Calculated properties

formula & space group & case & method & remark & result \\
\hline
the reaction Ru(dmbd)* → Ru(CH3C(CH2)C(CH2)CH2)* + H* on Ru/Si-terminated CsCl-type RuSi(110) & - & dmbd: 2,3-dimethylbutadiene & harmonic transition-state theory on RPBE//rev-vdW-DF2 & the barrier may be too low, as DFT didn't follow the whole path & log10 of the forward rate coefficient in s⁻¹ at 200 °C 2.8; log10 of the forward rate coefficient in s⁻¹ at 300 °C 4.5; log10 of the forward rate coefficient in s⁻¹ at 400 °C 5.8; log₁₀(k_−1/s⁻¹), reverse step, per site with θ = 1 for each reacting adsorbate, T = 300 °C 11.3 \\
(101) face of alpha-cristobalite SiO2 carrying 4.9 hydroxyls per square nanometre as single silanols & - & O atom (in C9H17HfN2O3; bonded to H and O; donating an H bond to O) of the adsorbed product of the step O-Hf(C5H5)(NMe2)2* + O3 → O-Hf(C5H5)(NMe2)(NMeCH2-OOOH)* (earlier: HfCp(NMe2)3 binds at O-H and loses NMe2 as HNMe2), surface concentration Γ = 0.61 nm⁻² & r2SCAN ΔSCF on r2SCAN+rVV10 geometries & not checked against measurements; the product may have lower forms; less sure, as electrons probably drifted into a level that the hole pulls down & O 1s core-electron binding energy shift (ΔCEBE) relative to O bound to O in an isolated O3 molecule -2.64 eV; final-state effect on the oxygen 1s core-level shift from oxygen bonded to another O atom in an isolated O3 molecule -1.45 eV \\
As in place of one Ti atom 0.6 Å below the Si/Ti-terminated C54-TiSi2(131) surface & - & axes a < b < c, As relaxes off the site & r2SCAN+rVV10 on rescaled rev-vdW-DF2 geometries & the same calculation in rev-vdW-DF2 missed its lab check on pure metals; metastable, as the impurity lies lower away from the site & E_subst for As replacing Ti, with μ(As) = E(AsH3, gas) − (3/2)E(H2, gas) and μ(Ti) = E(solid Ti) per atom 1.69 eV; E_segr from a like site at 4.6 Å depth to this site (negative if exothermic) -2.04 eV \\
Cu & Fm-3m & under a constant hydrostatic pressure of 4 GPa, in tension along [111], other stresses relaxed, stress and strain counted from the hydrostatic state & RPBE & past the first instability in r2SCAN & tensile stress (true) at 12.5% extension 18.1 GPa; tensile stress (true) at 15% extension 19.9 GPa; tensile stress (true) at 17.5% extension 21.2 GPa; tensile stress (true) at 20% extension 22.0 GPa; tensile stress (true) at 22.5% extension 22.4 GPa; tensile stress (true) at 25% extension 22.5 GPa \\
anatase phase of TiO2 & - & (101) epilayer, biaxial strain +3%, SG C2/m, parent anatase axes & PBEsol on r2SCAN+rVV10 geometries & this method missed its lab check & high-frequency dielectric constant along a 7.12; ε∞ along b 6.54; ε∞ (E ∥ c) 6.27 \\
MgO & - & Cr_{Mg}, lowest-energy configuration for each charge state & DFT (r2SCAN) & not checked against measurements & relaxation volume of the defect with charge +2, electron chemical potential at the VBM 1.2 Å³; relaxation volume in charge state +2 with the Fermi level at the conduction band minimum 20.8 Å³ \\
β-Ga2O3 & C2/m, no. 12 & Ca_{Ga}, q = -1 defect at the Ga(oct) position & DFT (PBEsol) & - & minimum principal value of the onsite force-constant tensor Φii of the calcium atom 10.0 eV/Å²; intermediate principal value of the onsite force-constant tensor Φii of the calcium atom 15.2 eV/Å²; on-site IFC of Ca (stiffest axis) 16.4 eV/Å² \\
Ti2N & P42/mnm, no. 136 & Cu_{N}, rich limits from the elemental reference phases or the onset of spontaneous vacancy formation, neglecting secondary compound phases & PBEsol on r2SCAN geometries & not checked against measurements & dissolution energy of Cu from bulk Cu (Ti-rich) 2.99 eV; dissolution energy of Cu from bulk Cu (N-rich) 7.40 eV \\
Σ35 (513)[11-2] symmetric tilt grain boundary in CsCl-type RuAl & - & - & DFT (PBEsol) & not checked against measurements & grain-boundary energy, γGB 1.790 J/m² \\
amorphous In-Ga oxide (In:Ga = 1:2) & - & O vacancy holding one H (charge 0; as H on metal; the missing O was bonded to 1 In and 2 Ga; nearest metals Ga at 1.6 Å, Ga at 1.7 Å, In at 2.9 Å, Ga at 3.1 Å and Ga at 3.2 Å) & LAK on r2SCAN geometries & not checked against measurements; a learned potential made the glass; this form is never the stable one in HSE06 & overall ESR hyperfine broadening from In, Ga and H nuclei (standard deviation σ) 137.4 mT; standard deviation of the complete electron paramagnetic resonance line shape from hyperfine coupling to all indium, gallium and hydrogen nuclei but the single largest contributor 66.4 mT; PR_spin (fraction of cell, ≈180 atoms) 0.041 \\
amorphous HfO2 after Br-for-OH substitution at 3.3 nm⁻², from an initial OH coverage of 6.7 nm⁻² & - & A = 1.20 nm² per surface cell & HSE06//r2SCAN+rVV10 & a rebuilt layer, which a real surface needn't reach; one patch of a glass that a learned potential made & valence band edge of the slab, referenced to the vacuum level -7.45 eV; absolute conduction band edge energy of the slab (vacuum scale) -2.60 eV \\
gaseous GaHMe2 & - & name: hydridodimethylgallium & binary-encounter-Bethe (BEB) theory on Hartree-Fock orbitals with an ωB97M-V threshold & not checked against measurements & 70 eV total electron ionisation (EI) cross-section 9.50 Å²; 100 eV total electron ionisation (EI) cross-section 9.22 Å²; 200 eV total electron ionisation (EI) cross-section 7.36 Å²; 500 eV total electron ionisation (EI) cross-section 4.46 Å²; 1000 eV total electron ionisation (EI) cross-section 2.78 Å² \\